1. tetragonal LiAgGa2Te4 [I-4, no. 82]: DFT-LDA (remark: doubtful: it includes the strain energy of another functional's geometry) energy of mixing from AgGaTe2 and LiGaTe2 in the I-42d structure -0.962 meV/atom